First-principles data

formula  space group  functional  shear modulus μ [GPa]  modulus of elasticity [GPa]
Cs3GaO3  P21/c  r2SCAN  12  31
MgZn3O4  Pm-3m, No. 221  r2SCAN  88  229